Relaxed structures from a DFT study of these cases:
- N on O's site with added H near the interface of amorphous HfO2 on amorphous In2O3
- N on O's site near the interface of amorphous HfO2 on amorphous In2O3

They can include metastable forms and reference structures, such as a clean host or a free molecule. Learned potentials proposed many of the starting structures, and made any amorphous part.

A periodic cell (HHf40In52NO157, charge +6), relaxed in r2SCAN:
251
Lattice="11 0 0 0 11 0 0 0 26.2338" pbc="T T T"
Hf 5.22 5.456 0.112
O 0.035 4.466 0.162
O 9.457 7.191 0.312
Hf 7.692 8.225 0.287
O 5.757 9.511 0.254
O 1.032 0.819 0.535
In 9.716 0.234 0.568
O 3.655 6.557 0.572
O 7.628 0.938 0.697
In 1.601 5.712 0.839
O 2.731 3.707 0.932
O 2.688 9.671 1.133
In 0.699 2.839 1.328
In 5.693 0.412 1.381
In 4.29 8.37 1.4
O 3.748 1.291 1.575
O 8.686 9.539 1.617
O 9.868 1.918 1.873
In 7.942 2.829 1.954
O 5.497 4.865 1.97
O 6.631 7.649 1.982
In 10.639 8.476 1.982
O 1.243 7.199 2.344
In 2.141 0.172 2.494
O 6.035 2.223 2.547
In 4.146 3.225 2.575
O 0.797 4.562 2.649
O 8.232 4.646 3.1
O 0.29 10.177 3.212
O 1.273 1.911 3.298
In 6.578 6.062 3.347
In 7.501 9.151 3.342
O 5.77 10.363 3.308
O 4.178 7.761 3.418
O 9.518 7.471 3.493
In 10.187 5.479 3.593
In 10.246 1.314 3.939
In 2.436 6.632 3.941
O 8.205 1.773 4.028
O 3.366 4.666 4.075
In 6.2 1.157 4.47
O 4.221 2.18 4.531
In 1.482 3.635 4.5
O 2.771 10.639 4.588
O 10.291 3.43 4.83
O 6.839 7.685 4.827
In 4.408 9.222 4.922
O 8.691 9.888 4.86
In 8.176 3.725 5.149
O 0.879 5.684 5.109
O 6.34 5.124 5.225
In 0.938 9.696 5.19
In 8.996 7.808 5.542
O 2.415 8.111 5.519
In 4.712 3.909 5.671
O 9.065 5.707 5.677
O 10.821 0.527 5.819
O 6.606 2.624 5.972
In 3.299 1.066 6.123
O 5.255 10.907 6.072
O 1.88 2.776 6.404
In 10.739 4.96 6.74
In 6.109 6.682 6.674
O 10.696 8.821 6.679
In 9.127 10.543 6.762
O 4.245 5.498 7.041
O 4.809 8.337 6.96
In 2.921 7.092 7.256
O 7.917 8.606 7.312
O 4.275 2.6 7.393
In 0.428 1.658 7.553
O 2.071 0.034 7.683
O 10.088 3.223 7.705
In 6.213 1.973 7.909
O 1.539 5.426 7.924
In 6.065 9.855 7.867
O 7.641 0.44 7.972
In 2.886 3.865 8.305
O 9.704 5.878 8.433
O 10.252 0.025 8.562
In 0.649 9.477 8.611
O 7.122 3.644 8.662
O 6.514 6.666 8.813
O 2.053 7.931 8.936
O 5.012 0.456 8.969
In 8.526 7.489 8.962
O 1.647 2.33 9.291
In 9.08 4.006 9.378
In 2.907 0.626 9.598
In 0.635 6.321 9.599
O 4.029 4.466 9.928
In 6.029 4.855 9.895
O 10.404 8.116 9.855
O 7.068 9.616 9.867
In 8.676 0.205 10.004
O 9.475 2.143 10.462
O 1.527 10.182 10.516
O 10.72 4.79 10.648
O 4.479 9.155 10.55
In 6.054 7.895 10.733
In 0.478 2.773 11.03
In 2.648 8.452 11.047
In 5.53 10.993 10.995
O 7.988 7.22 11.115
O 7.73 4.374 11.201
O 1.887 6.558 11.446
O 3.801 1.007 11.451
O 7.265 0.884 11.695
O 5.535 6.084 11.65
In 9.666 8.129 11.842
O 9.54 10.251 11.76
In 3.616 5.144 11.917
O 2.013 3.882 11.977
In 8.364 2.704 12.275
O 1.073 1.398 12.527
In 0.793 10.366 12.595
In 0.313 5.253 12.725
In 7.625 5.76 12.776
O 6.402 9.311 12.819
O 10.326 3.406 12.879
In 3.057 2.178 13.04
O 2.525 9.055 13.095
O 4.624 3.543 13.168
O 9.55 6.48 13.29
O 10.968 8.605 13.318
In 8.134 10.665 13.32
O 4.853 8.176 13.644
O 9.076 1.445 13.859
N 5.666 9.047 13.874
O 7.287 3.627 14.063
O 3.644 5.804 14.111
Hf 0.065 2.045 14.412
O 1.588 3.321 14.406
O 1.001 6.341 14.46
O 0.512 0.032 14.614
O 6.604 6.12 14.567
Hf 2.802 7.702 14.553
O 3.719 0.804 14.679
Hf 5.371 4.391 14.794
O 8.657 9.159 14.768
O 6.95 0.504 15.104
Hf 10.395 7.965 15.089
Hf 8.054 2.362 15.529
O 9.91 3.364 15.53
Hf 2.193 4.913 15.461
O 1.275 8.555 15.72
In 2.192 10.788 15.782
Hf 5.083 0.971 16.14
O 3.587 3.604 16.053
O 3.638 9.097 16.104
O 6.028 2.733 16.213
O 9.269 6.39 16.224
H 4.592 9.127 16.277
O 2.875 6.641 16.437
O 9.216 0.859 16.473
O 0.976 1.65 16.517
Hf 7.216 6.612 16.491
Hf 8.002 10.191 16.469
O 5.611 5.313 16.71
Hf 9.899 4.607 17.046
O 6.981 8.44 17.045
O 9.96 9.3 17.006
O 1.059 4.423 17.071
O 8.142 3.543 17.278
O 6.049 10.699 17.351
O 3.494 0.915 17.482
Hf 10.843 0.422 17.684
Hf 2.465 2.788 17.669
Hf 2.16 8.03 17.664
O 1.522 10.121 17.797
Hf 6.272 4.035 18.053
O 0.365 7.165 18.118
O 7.424 5.756 18.344
O 4.391 3.195 18.5
O 8.313 10.374 18.61
Hf 9.872 8.521 18.924
O 1.348 1.435 19.032
O 9.886 1.571 19.01
O 10.374 4.4 18.976
Hf 6.437 9.488 19.035
O 2.752 6.394 19.204
O 5.465 7.754 19.356
O 2.945 8.893 19.41
Hf 2.841 10.947 19.45
O 2.013 3.793 19.506
Hf 0.907 5.675 19.533
O 8.108 7.965 19.519
O 4.882 10.615 19.815
O 10.501 9.982 20.044
O 5.957 4.469 20.094
Hf 0.115 2.804 20.151
Hf 6.927 6.48 20.302
Hf 8.719 0.562 20.362
O 7.056 1.78 20.475
Hf 4.029 3.475 20.459
Hf 3.798 7.393 20.564
O 10.93 7.355 20.578
O 3.544 1.536 20.768
O 7.092 10.175 20.965
O 8.382 5.156 21.137
O 9.434 2.423 21.297
O 0.251 4.841 21.292
O 1.822 10.598 21.271
Hf 5.543 0.654 21.498
O 5.355 6.732 21.649
Hf 7.376 3.47 21.731
O 3.192 4.765 21.761
Hf 0.738 8.993 21.811
O 0.981 2.358 21.957
O 7.787 7.492 22.021
O 2.457 7.779 22.037
O 5.286 2.771 22.081
Hf 9.74 6.392 22.111
O 9.244 0.029 22.246
O 9.924 8.471 22.719
O 4.166 10.809 22.678
Hf 2.386 0.973 22.807
Hf 7.958 9.515 22.873
Hf 1.249 4.301 23.055
O 6.411 4.778 23.07
Hf 10.108 1.679 23.235
O 6.688 0.25 23.405
O 8.072 2.71 23.412
O 0.377 6.33 23.383
Hf 4.378 4.373 23.462
Hf 6.542 6.743 23.551
O 6.118 8.758 23.641
O 2.877 2.814 23.68
O 0.709 0.514 23.799
O 10.595 3.575 23.887
O 1.105 8.948 23.862
O 8.853 6.233 23.998
O 4.611 6.322 24.19
Hf 2.549 7.248 24.154
O 2.512 5.187 24.34
Hf 4.977 10.255 24.503
O 3.072 0.422 24.803
Hf 10.397 7.876 24.802
O 8.5 9.018 24.809
O 9.22 1.034 24.936
O 3.477 8.886 24.925
Hf 7.313 1.778 25.045
O 4.934 3.759 25.336
In 9.344 4.659 25.302
O 5.411 1.078 25.508
Hf 1.728 10.111 25.584
O 6.727 6.601 25.668
O 1.209 7.282 25.69
In 3.484 2.211 25.824
O 7.808 3.535 26.119
O 10.838 9.487 26.226

A periodic cell (HHf40In52NO157, charge +6), relaxed in r2SCAN:
251
Lattice="11 0 0 0 11 0 0 0 26.2338" pbc="T T T"
O 0.051 4.427 0.138
Hf 5.242 5.437 0.115
O 9.481 7.16 0.313
Hf 7.725 8.184 0.288
O 5.768 9.481 0.252
O 1.03 0.79 0.539
In 9.743 0.203 0.589
O 3.669 6.531 0.561
O 7.641 0.909 0.71
In 1.61 5.679 0.832
O 2.735 3.68 0.93
O 2.689 9.651 1.125
In 0.7 2.816 1.323
In 5.698 0.391 1.378
In 4.285 8.349 1.39
O 3.753 1.269 1.572
O 8.701 9.516 1.611
O 9.867 1.904 1.881
In 7.943 2.82 1.958
O 5.503 4.855 1.976
O 6.643 7.635 1.977
In 10.659 8.454 1.973
O 1.266 7.182 2.324
In 2.135 0.159 2.482
O 6.031 2.214 2.536
In 4.142 3.218 2.57
O 0.778 4.55 2.635
O 8.226 4.642 3.103
O 0.295 10.162 3.202
O 1.274 1.907 3.298
In 6.579 6.064 3.349
In 7.505 9.156 3.333
O 5.772 10.366 3.313
O 4.178 7.771 3.42
O 9.531 7.472 3.494
In 10.18 5.477 3.59
In 10.24 1.331 3.945
In 2.433 6.644 3.949
O 8.196 1.785 4.041
O 3.353 4.678 4.059
In 6.187 1.179 4.467
O 4.208 2.204 4.532
In 1.472 3.645 4.489
O 2.757 10.664 4.597
O 10.283 3.439 4.832
O 6.849 7.7 4.823
O 8.702 9.9 4.847
In 4.389 9.252 4.908
O 0.867 5.691 5.1
In 8.169 3.739 5.158
O 6.324 5.148 5.229
In 0.923 9.711 5.189
In 8.997 7.824 5.54
O 2.399 8.129 5.518
In 4.686 3.948 5.664
O 9.055 5.723 5.677
O 10.816 0.548 5.82
O 6.582 2.659 5.967
In 3.275 1.103 6.13
O 5.233 10.95 6.058
O 1.854 2.811 6.408
In 10.727 4.986 6.745
In 6.08 6.72 6.655
O 10.688 8.847 6.69
In 9.116 10.569 6.753
O 4.213 5.551 7.022
O 4.796 8.386 6.951
In 2.899 7.147 7.279
O 7.908 8.655 7.306
O 4.247 2.669 7.398
In 0.397 1.702 7.555
O 2.046 0.088 7.698
O 10.04 3.257 7.709
In 6.051 9.925 7.83
O 7.632 0.508 7.941
In 6.186 2.028 7.903
O 1.504 5.481 7.935
In 2.851 3.921 8.317
O 9.68 5.908 8.434
O 10.227 0.069 8.56
In 0.633 9.526 8.626
O 7.07 3.694 8.694
O 6.487 6.701 8.788
O 4.969 0.517 8.935
In 8.517 7.526 8.944
O 2.041 7.985 8.963
O 1.6 2.396 9.301
In 9.035 4.053 9.391
In 2.86 0.69 9.613
In 0.598 6.354 9.622
O 10.383 8.164 9.844
O 7.01 9.719 9.826
O 3.927 4.644 9.944
In 5.947 4.902 9.904
In 8.649 0.273 9.983
O 9.436 2.202 10.494
O 1.47 10.268 10.546
In 6.004 7.971 10.602
O 4.418 9.244 10.576
O 10.649 4.832 10.678
In 5.49 0.082 10.957
In 0.436 2.841 11.053
O 7.954 7.329 11.065
In 2.582 8.541 11.095
O 7.635 4.413 11.236
O 3.797 1.166 11.419
O 1.728 6.674 11.479
O 5.494 6.207 11.618
O 7.232 0.955 11.684
O 9.536 10.296 11.746
In 9.685 8.16 11.838
O 1.952 3.985 11.988
In 3.523 5.328 11.962
In 8.325 2.773 12.32
O 1.029 1.503 12.584
In 7.5 5.881 12.708
O 6.551 9.328 12.659
In 0.722 10.462 12.66
In 0.253 5.298 12.804
O 10.246 3.479 12.945
In 3.011 2.322 13.031
O 2.494 9.227 13.116
O 4.534 3.777 13.165
O 9.444 6.538 13.233
In 8.14 10.752 13.26
O 4.916 8.284 13.406
O 10.9 8.676 13.407
N 5.856 8.991 13.708
O 9.069 1.469 13.891
O 3.361 6.136 13.996
O 7.21 3.456 14.141
Hf 0.025 2.222 14.488
O 1.503 3.545 14.471
H 7.788 8.434 14.464
O 3.675 1.062 14.625
O 6.547 6.056 14.579
O 0.44 0.169 14.679
O 0.625 6.199 14.726
Hf 3.102 8.077 14.654
O 8.534 9.001 14.696
Hf 5.395 4.165 14.88
O 6.98 0.283 15.087
Hf 10.5 7.821 15.152
Hf 2.215 5.141 15.513
Hf 7.96 2.188 15.585
O 9.749 3.375 15.687
O 1.365 8.606 15.698
In 2.188 10.883 15.694
O 3.93 9.601 15.816
O 3.588 3.733 16.015
Hf 5.01 0.524 16.084
O 5.908 2.487 16.19
O 9.119 6.358 16.221
O 3.097 6.89 16.422
O 9.246 0.765 16.477
O 0.994 1.794 16.533
Hf 7.117 6.566 16.5
Hf 8.055 10.121 16.563
O 5.641 5.169 16.759
O 9.939 9.141 16.918
O 6.958 8.417 17.029
Hf 9.434 4.56 17.245
O 1.369 4.651 17.296
O 3.523 0.885 17.462
O 8.017 3.115 17.458
O 6.272 10.777 17.509
Hf 10.931 0.492 17.64
Hf 2.52 2.872 17.627
Hf 2.145 8.089 17.673
O 1.509 10.14 17.782
Hf 6.226 3.825 18.064
O 0.408 7.179 18.053
O 7.647 5.478 18.221
O 4.383 3.106 18.53
O 8.446 10.21 18.66
O 10.417 4.262 18.904
Hf 9.897 8.478 18.92
O 1.399 1.432 19.016
O 9.937 1.477 19.042
Hf 6.486 9.413 19.056
O 2.805 6.39 19.203
O 5.532 7.647 19.303
Hf 0.995 5.566 19.362
O 8.151 7.793 19.45
O 2.979 8.902 19.382
Hf 2.888 10.958 19.436
O 2.089 3.73 19.564
O 4.924 10.525 19.846
O 5.989 4.402 20.066
Hf 0.172 2.745 20.174
O 10.519 9.873 20.153
Hf 6.957 6.38 20.311
Hf 8.79 0.475 20.398
O 7.111 1.692 20.5
Hf 4.053 3.414 20.492
O 10.964 7.277 20.514
Hf 3.842 7.4 20.536
O 3.592 1.472 20.789
O 7.156 10.086 20.964
O 8.43 5.066 21.104
O 0.311 4.771 21.204
O 9.485 2.348 21.314
O 1.853 10.559 21.263
Hf 5.589 0.586 21.515
O 5.388 6.69 21.62
Hf 7.426 3.389 21.735
O 3.236 4.697 21.79
Hf 0.761 8.933 21.77
O 1.034 2.297 21.969
Hf 9.808 6.32 22.048
O 7.816 7.402 21.987
O 2.511 7.747 22.021
O 5.338 2.706 22.09
O 9.272 10.979 22.297
O 9.95 8.396 22.689
O 4.199 10.747 22.686
Hf 2.426 0.909 22.816
Hf 7.994 9.445 22.871
Hf 1.299 4.269 23.01
O 6.448 4.732 23.039
Hf 10.155 1.631 23.261
O 0.438 6.273 23.313
O 6.721 0.19 23.402
O 8.116 2.673 23.43
Hf 4.419 4.317 23.479
Hf 6.582 6.688 23.547
O 6.151 8.7 23.63
O 2.926 2.755 23.687
O 0.751 0.47 23.832
O 1.119 8.899 23.843
O 10.638 3.544 23.85
O 8.913 6.188 23.973
Hf 2.574 7.203 24.129
O 4.652 6.272 24.183
O 2.546 5.14 24.327
Hf 5.005 10.202 24.512
O 3.108 0.371 24.814
Hf 10.418 7.82 24.779
O 8.53 8.964 24.799
O 3.492 8.836 24.92
O 9.256 1.009 24.961
Hf 7.341 1.736 25.058
In 9.368 4.598 25.264
O 4.963 3.726 25.36
O 5.435 1.041 25.498
Hf 1.734 10.071 25.562
O 6.767 6.558 25.661
O 1.219 7.219 25.657
In 3.498 2.176 25.822
O 7.828 3.5 26.116
O 10.854 9.446 26.213

A periodic cell (HHf40In52NO157, charge +6), relaxed in r2SCAN:
251
Lattice="11 0 0 0 11 0 0 0 26.2338" pbc="T T T"
Hf 5.242 5.439 0.118
O 0.037 4.436 0.163
O 9.477 7.169 0.319
Hf 7.72 8.194 0.296
O 5.766 9.486 0.256
O 1.032 0.795 0.543
In 9.737 0.207 0.588
O 3.669 6.532 0.568
O 7.639 0.912 0.708
In 1.611 5.683 0.831
O 2.738 3.684 0.931
O 2.69 9.651 1.129
In 0.705 2.818 1.328
In 5.698 0.392 1.381
In 4.287 8.35 1.393
O 3.754 1.273 1.576
O 8.7 9.518 1.621
O 9.872 1.903 1.883
In 7.947 2.816 1.958
O 5.503 4.849 1.979
O 6.642 7.629 1.982
In 10.657 8.451 1.975
O 1.266 7.18 2.33
In 2.14 0.156 2.485
O 6.038 2.209 2.544
In 4.147 3.212 2.574
O 0.799 4.547 2.647
O 8.232 4.633 3.108
O 0.297 10.157 3.208
O 1.281 1.899 3.303
In 7.503 9.143 3.338
O 5.773 10.352 3.308
In 6.581 6.051 3.352
O 4.183 7.752 3.417
O 9.536 7.455 3.494
In 10.188 5.46 3.591
In 10.249 1.313 3.941
In 2.438 6.626 3.946
O 8.206 1.767 4.041
O 3.365 4.661 4.075
In 6.199 1.155 4.465
O 4.219 2.182 4.534
In 1.48 3.631 4.498
O 2.771 10.637 4.588
O 10.291 3.426 4.829
O 6.849 7.681 4.825
In 4.404 9.221 4.912
O 8.701 9.88 4.852
O 0.875 5.679 5.109
In 8.178 3.72 5.159
O 6.337 5.123 5.231
In 0.939 9.691 5.187
In 9.005 7.803 5.534
O 2.416 8.107 5.523
In 4.703 3.916 5.673
O 9.06 5.704 5.689
O 10.826 0.528 5.817
O 6.594 2.628 5.966
In 3.291 1.073 6.117
O 5.253 10.911 6.057
O 1.872 2.789 6.412
In 6.108 6.682 6.668
O 10.7 8.822 6.682
In 10.739 4.976 6.752
In 9.133 10.544 6.751
O 4.236 5.507 7.043
O 4.814 8.341 6.954
In 2.92 7.11 7.276
O 7.926 8.61 7.304
O 4.261 2.614 7.407
In 0.411 1.675 7.552
O 2.06 0.052 7.669
O 10.063 3.234 7.701
In 6.078 9.864 7.83
In 6.206 1.977 7.897
O 1.524 5.456 7.94
O 7.646 0.454 7.956
In 2.866 3.886 8.306
O 9.703 5.875 8.451
O 10.246 0.033 8.553
In 0.647 9.489 8.614
O 7.091 3.659 8.658
O 6.518 6.664 8.806
O 5.002 0.445 8.925
In 8.543 7.498 8.951
O 2.063 7.96 8.96
O 1.617 2.361 9.301
In 9.059 4.014 9.382
In 2.889 0.653 9.562
In 0.644 6.319 9.646
O 7.056 9.627 9.834
O 3.949 4.575 9.941
In 5.962 4.853 9.878
O 10.418 8.125 9.854
In 8.673 0.217 9.992
O 9.455 2.155 10.471
O 1.489 10.253 10.519
O 4.473 9.17 10.617
O 10.688 4.816 10.699
In 6.053 7.897 10.668
In 5.535 0.007 10.942
In 0.44 2.832 11.044
O 8.015 7.255 11.091
In 2.603 8.529 11.078
O 7.661 4.319 11.182
O 3.821 1.06 11.371
O 1.85 6.625 11.486
O 5.553 6.116 11.638
O 7.258 0.86 11.705
O 9.547 10.27 11.738
In 9.723 8.123 11.848
O 1.998 3.92 12.016
In 3.575 5.263 11.96
In 8.295 2.672 12.289
O 1.035 1.52 12.598
In 0.712 10.481 12.618
In 7.693 5.75 12.659
O 6.479 9.301 12.74
In 3.053 2.211 12.93
O 10.185 3.453 12.901
In 0.345 5.23 12.89
O 4.583 3.628 13.055
O 2.455 9.215 13.088
O 9.568 6.471 13.262
In 8.197 10.622 13.35
O 10.886 8.729 13.387
O 4.859 8.28 13.539
N 5.671 9.183 13.731
O 9.005 1.464 13.903
O 3.634 5.981 14.117
H 5.705 6.672 14.055
O 7.202 3.602 14.162
O 6.511 6.233 14.382
Hf 10.942 2.24 14.479
O 1.224 3.789 14.493
O 0.371 0.192 14.644
O 3.62 1.038 14.596
O 0.985 6.548 14.557
Hf 2.921 7.988 14.616
Hf 5.241 4.096 14.837
O 8.588 9.06 14.79
O 6.933 0.327 15.089
Hf 10.443 7.97 15.149
Hf 7.878 2.21 15.572
Hf 2.192 5.174 15.571
O 9.677 3.378 15.702
O 1.305 8.73 15.742
In 2.113 10.892 15.672
O 3.791 9.566 15.835
O 3.501 3.679 15.945
Hf 4.958 0.443 16.054
O 5.826 2.499 16.144
O 9.187 6.354 16.158
Hf 7.204 6.645 16.423
O 3.04 6.923 16.448
O 9.188 0.808 16.488
O 0.957 1.809 16.499
Hf 8.058 10.112 16.509
O 5.689 5.244 16.575
O 9.975 9.233 16.985
O 6.998 8.395 17.122
Hf 9.381 4.552 17.262
O 1.363 4.671 17.327
O 3.513 0.915 17.46
O 7.931 3.129 17.475
O 6.214 10.717 17.465
Hf 10.872 0.51 17.633
Hf 2.47 2.85 17.652
Hf 2.134 8.177 17.67
O 1.482 10.201 17.838
Hf 6.164 3.923 17.986
O 7.626 5.552 18.128
O 0.416 7.231 18.08
O 4.339 3.204 18.485
O 8.426 10.243 18.678
O 10.397 4.294 18.9
O 1.378 1.479 18.999
O 9.921 1.51 19.049
Hf 9.899 8.521 18.96
Hf 6.486 9.446 19.064
O 2.813 6.397 19.246
O 5.53 7.686 19.336
Hf 0.993 5.606 19.368
O 2.987 8.936 19.384
Hf 2.876 10.991 19.434
O 8.172 7.801 19.491
O 2.067 3.752 19.579
O 4.92 10.572 19.842
O 5.982 4.456 20.008
Hf 0.155 2.781 20.181
O 10.495 9.913 20.204
Hf 6.937 6.42 20.332
Hf 8.778 0.495 20.407
O 7.107 1.716 20.518
Hf 4.045 3.465 20.473
O 10.976 7.316 20.539
Hf 3.835 7.44 20.551
O 3.588 1.521 20.769
O 7.139 10.113 20.984
O 8.42 5.096 21.094
O 0.293 4.801 21.205
O 9.476 2.379 21.324
O 1.851 10.59 21.26
Hf 5.578 0.622 21.508
O 5.373 6.711 21.64
Hf 7.428 3.415 21.735
O 3.223 4.713 21.796
Hf 0.753 8.968 21.794
O 1.023 2.324 21.971
O 7.802 7.426 22.009
O 2.507 7.784 22.039
O 5.331 2.754 22.069
Hf 9.797 6.35 22.051
O 9.25 0.011 22.316
O 9.939 8.421 22.703
O 4.193 10.783 22.687
Hf 2.417 0.937 22.816
Hf 7.981 9.472 22.884
Hf 1.291 4.295 23.01
O 6.446 4.759 23.035
Hf 10.149 1.656 23.265
O 0.431 6.295 23.317
O 6.711 0.216 23.42
O 8.106 2.7 23.435
Hf 4.415 4.335 23.475
Hf 6.573 6.709 23.562
O 6.139 8.722 23.64
O 2.925 2.773 23.69
O 0.743 0.484 23.823
O 10.638 3.566 23.861
O 1.11 8.915 23.86
O 8.912 6.204 23.98
Hf 2.569 7.219 24.136
O 4.646 6.285 24.195
O 2.538 5.156 24.331
Hf 4.996 10.224 24.513
O 3.098 0.386 24.816
Hf 10.411 7.833 24.786
O 8.521 8.981 24.812
O 3.488 8.852 24.925
O 9.256 1.036 24.969
Hf 7.335 1.749 25.059
In 9.363 4.612 25.274
O 4.965 3.735 25.353
O 5.428 1.054 25.511
Hf 1.733 10.084 25.572
O 6.765 6.565 25.669
O 1.213 7.228 25.665
In 3.499 2.188 25.823
O 7.822 3.512 26.124
O 10.851 9.455 26.223

A periodic cell (HHf40In52NO157, charge +6), relaxed in r2SCAN:
251
Lattice="11 0 0 0 11 0 0 0 26.2338" pbc="T T T"
O 0.033 4.435 0.15
Hf 5.235 5.443 0.107
O 9.48 7.176 0.319
Hf 7.721 8.191 0.285
O 5.764 9.489 0.255
O 1.025 0.801 0.539
In 9.74 0.211 0.588
O 3.661 6.536 0.556
O 7.638 0.916 0.708
In 1.601 5.682 0.828
O 2.725 3.686 0.928
O 2.679 9.66 1.123
In 0.693 2.824 1.325
In 5.695 0.4 1.375
In 4.275 8.357 1.378
O 3.75 1.279 1.569
O 8.697 9.526 1.61
O 9.862 1.911 1.885
In 7.938 2.83 1.951
O 5.496 4.863 1.972
O 6.645 7.645 1.979
In 10.651 8.459 1.964
O 1.256 7.186 2.32
In 2.128 0.17 2.477
O 6.028 2.221 2.536
In 4.138 3.225 2.566
O 0.774 4.556 2.643
O 8.222 4.652 3.103
O 0.286 10.172 3.195
O 1.267 1.914 3.304
In 6.568 6.073 3.345
In 7.5 9.165 3.33
O 5.766 10.375 3.317
O 4.175 7.776 3.411
O 9.533 7.484 3.499
In 10.177 5.488 3.593
In 10.234 1.339 3.948
In 2.429 6.647 3.935
O 8.191 1.796 4.043
O 3.35 4.683 4.059
In 6.183 1.186 4.467
O 4.202 2.207 4.531
In 1.468 3.651 4.493
O 2.751 10.67 4.597
O 10.277 3.449 4.848
O 6.841 7.71 4.825
O 8.691 9.913 4.848
In 4.387 9.257 4.901
O 0.869 5.697 5.11
In 8.159 3.751 5.15
O 6.316 5.158 5.226
In 0.913 9.716 5.174
In 8.987 7.834 5.538
O 2.392 8.136 5.5
In 4.682 3.95 5.661
O 9.049 5.732 5.683
O 10.811 0.556 5.825
O 6.578 2.667 5.966
In 3.268 1.106 6.13
O 5.227 10.956 6.065
O 1.85 2.818 6.414
In 10.719 4.982 6.747
In 6.075 6.724 6.658
O 10.681 8.856 6.679
In 9.104 10.583 6.752
O 4.787 8.388 6.948
O 4.208 5.545 7.03
In 2.885 7.138 7.248
O 7.907 8.666 7.31
O 4.244 2.666 7.393
In 0.397 1.708 7.565
O 2.041 0.103 7.713
O 10.05 3.263 7.739
In 6.044 9.928 7.83
In 6.182 2.036 7.902
O 1.502 5.482 7.942
O 7.618 0.511 7.951
In 2.856 3.924 8.315
O 9.68 5.902 8.442
O 10.212 0.075 8.564
In 0.618 9.534 8.598
O 7.073 3.695 8.698
O 6.484 6.706 8.788
In 8.519 7.524 8.938
O 2.037 8.003 8.923
O 4.957 0.532 8.958
O 1.602 2.409 9.321
In 9.03 4.059 9.413
In 2.856 0.708 9.632
In 0.601 6.359 9.624
O 10.392 8.165 9.831
O 6.997 9.719 9.829
In 5.952 4.904 9.908
In 8.643 0.276 9.998
O 3.941 4.58 9.961
O 9.433 2.206 10.507
O 1.455 10.268 10.538
In 6.016 7.975 10.626
O 4.428 9.251 10.649
O 10.642 4.872 10.713
In 5.511 0.098 10.962
In 2.568 8.547 11.008
In 0.424 2.874 11.064
O 7.972 7.322 11.053
O 7.639 4.406 11.252
O 3.757 1.054 11.5
O 1.812 6.699 11.457
O 5.493 6.204 11.604
O 7.256 0.908 11.71
O 9.539 10.275 11.746
In 9.702 8.145 11.84
O 1.932 4.017 12.017
In 3.534 5.324 11.963
In 8.305 2.746 12.344
O 1.019 1.52 12.569
In 0.607 10.508 12.597
In 7.513 5.903 12.704
O 6.546 9.26 12.702
In 0.229 5.293 12.849
O 10.228 3.472 12.959
H 3.299 10.188 13.031
In 2.985 2.33 13.061
O 4.524 3.753 13.147
O 2.64 9.473 13.107
O 9.454 6.561 13.249
O 0.13 8.578 13.267
In 8.164 10.658 13.329
O 4.929 8.229 13.496
N 5.846 8.998 13.753
O 9.063 1.441 13.89
O 3.358 6.114 14.017
O 7.194 3.402 14.148
Hf 10.99 2.185 14.504
O 1.484 3.507 14.487
O 6.522 5.99 14.532
O 0.43 0.135 14.635
O 3.659 0.971 14.581
O 0.636 6.219 14.727
Hf 3.112 8.014 14.746
O 8.711 9.095 14.706
Hf 5.392 4.14 14.868
O 6.965 0.287 15.084
Hf 10.452 7.9 15.088
Hf 2.18 5.104 15.508
Hf 7.948 2.154 15.605
O 9.74 3.357 15.696
O 1.374 8.619 15.675
In 2.159 10.871 15.714
O 3.922 9.567 15.832
O 3.576 3.707 16.001
Hf 5.023 0.499 16.087
O 5.892 2.47 16.204
O 9.152 6.362 16.191
Hf 7.149 6.57 16.415
O 3.105 6.887 16.439
O 9.244 0.746 16.48
O 0.976 1.731 16.533
Hf 8.1 10.042 16.472
O 5.65 5.182 16.72
O 10.01 9.165 16.963
O 6.991 8.384 17.051
Hf 9.427 4.563 17.241
O 1.363 4.631 17.295
O 3.522 0.883 17.453
O 8.005 3.115 17.464
O 6.268 10.729 17.471
Hf 2.513 2.843 17.625
Hf 10.891 0.436 17.667
Hf 2.132 8.089 17.703
O 1.533 10.126 17.789
Hf 6.217 3.846 18.04
O 0.413 7.169 18.073
O 7.65 5.499 18.173
O 4.373 3.119 18.519
O 8.461 10.201 18.652
O 10.41 4.263 18.902
Hf 9.896 8.471 18.935
O 1.391 1.415 19.02
O 9.926 1.482 19.04
Hf 6.504 9.409 19.029
O 2.803 6.384 19.198
O 5.523 7.656 19.319
Hf 0.993 5.554 19.366
O 2.962 8.89 19.412
Hf 2.889 10.951 19.437
O 8.151 7.793 19.469
O 2.082 3.717 19.562
O 4.928 10.533 19.824
O 5.99 4.412 20.048
O 10.544 9.881 20.137
Hf 0.166 2.738 20.168
Hf 6.951 6.386 20.304
Hf 8.777 0.474 20.387
O 7.109 1.695 20.499
Hf 4.053 3.418 20.482
O 10.969 7.277 20.526
Hf 3.842 7.38 20.545
O 3.594 1.474 20.782
O 7.15 10.09 20.959
O 8.425 5.071 21.1
O 0.307 4.768 21.204
O 9.48 2.351 21.313
O 1.859 10.56 21.271
Hf 5.585 0.585 21.497
O 5.392 6.679 21.629
Hf 7.427 3.392 21.731
O 3.238 4.71 21.777
Hf 0.768 8.932 21.77
O 1.028 2.294 21.967
Hf 9.803 6.325 22.047
O 7.813 7.406 21.992
O 2.514 7.744 22.032
O 5.337 2.716 22.079
O 9.273 10.977 22.285
O 9.95 8.4 22.686
O 4.202 10.753 22.683
Hf 2.427 0.913 22.812
Hf 7.99 9.449 22.865
Hf 1.296 4.27 23.005
O 6.452 4.73 23.049
Hf 10.155 1.629 23.253
O 0.43 6.271 23.315
O 6.723 0.194 23.402
O 8.12 2.679 23.429
Hf 4.42 4.322 23.469
Hf 6.583 6.689 23.547
O 6.147 8.702 23.632
O 2.927 2.762 23.676
O 0.753 0.47 23.833
O 1.117 8.899 23.844
O 10.645 3.538 23.856
O 8.911 6.192 23.977
Hf 2.574 7.206 24.134
O 4.652 6.275 24.186
O 2.544 5.143 24.321
Hf 5.005 10.208 24.507
O 3.108 0.379 24.811
Hf 10.414 7.823 24.776
O 8.527 8.967 24.796
O 3.49 8.844 24.924
O 9.255 1.007 24.956
Hf 7.34 1.733 25.05
In 9.363 4.589 25.252
O 4.954 3.732 25.356
O 5.433 1.047 25.496
Hf 1.729 10.082 25.554
O 6.764 6.563 25.664
O 1.212 7.22 25.657
In 3.494 2.184 25.817
O 7.822 3.501 26.111
O 10.852 9.455 26.21
